## ordered Hg0.5Cd0.5Te in R3m, Li_i center
r2SCAN+rVV10 results
binding energy of one added Li atom: 0.60 eV
voltage for one added Li atom: 0.60 V
volume that one added Li atom takes up: 19.3 Å³
change of the cell's net moment with one Li atom added: 0.00 μB